DFT results

CaTl₂P₂ (space group P6₃/mmc, No. 194) by r²SCAN -> volume 26.2 Å³/atom